We ran optB88-vdW//rev-vdW-DF2 on adsorbed PO on Ru(0001) (remark: the same calculation in rev-vdW-DF2 missed its lab check) and found that its formation energy E$_f$ with respect to gaseous H$_2$O, PH$_3$ and H$_2$ is -2.05 eV.

When adsorbed MoO$_2$(CH$_3$)Cl on Mo(321) is calculated with optB88-vdW//rev-vdW-DF2 (remark: the same calculation in rev-vdW-DF2 missed its lab check), the ΔE$_f$ (vs. Mo(s), CH$_4$(g), HCl(g), H$_2$O(g), H$_2$(g)) is -4.81 eV.

When N on O's site in amorphous InGaZnO4 (cooled at 3 K/ps) (at an O site originally bonded to Ga at 1.84 Å, In at 2.06 Å, In at 2.12 Å, Fermi level at the conduction band minimum, against ½N2 and ½O2) is calculated with HISS (remark: a learned potential made the glass; not checked against measurements, and a related check on crystals missed; a single hole may be bound too weakly; one site in one model), the E$_f$ (q = 0) is 4.62 eV.